The (10-11) surface of rhombohedral AgAu (R-3m) (5.0 Å slab) was studied in EAM (force field), where its surface energy equals 1.03 J/m2.
Within DFT-PBE, the (100) surface of ZrCuInBi (P4/nmm) (8.4 Å film) is found to have a surface energy of 0.43 J/m2.